We ran DFT-r2SCAN on LiBi<sub>2</sub>O<sub>5</sub> (C2/c, #15) and found that its mean atomic volume is 14 Å³ per atom.

When CeTi<sub>2</sub>O<sub>6</sub> (C2/m, #12) is calculated with a learned potential, quasi-harmonic to first order, on a structure that the potential relaxed and DFT didn't, the orientationally averaged coefficient of linear thermal expansion α at 300 K from a machine-learned interatomic potential is 7.7 ×10⁻⁶ K⁻¹, the mean linear thermal expansion coefficient from 300 to 1000 K predicted by a machine-learning potential is 9.1 ×10⁻⁶ K⁻¹, the thermodynamic Grüneisen parameter at 300 K computed with a machine-learned interatomic potential is 1.48 and the thermal pressure coefficient αK_T at 300 K (MLIP) is 3.77 MPa/K.